When HfTi2SnC [#123] is calculated with r2SCAN, the volume scaling exponent of the magnetic moment is 3.09 and the bulk modulus under hydrostatic loading is 150 GPa.

We ran r2SCAN on FeCoAl [P3m1] and found that its volume scaling exponent of the magnetic moment is 1.11 and its bulk modulus under hydrostatic loading is 165 GPa.

When MgHf3Fe8 [R3m] is calculated with r2SCAN, the volume scaling exponent of the magnetic moment is 1.09 and the bulk modulus under hydrostatic loading is 134 GPa.

We ran r2SCAN on Zr6CoPd [#139] and found that its volume scaling exponent of the magnetic moment is 1.26 and its bulk modulus under hydrostatic loading is 109 GPa.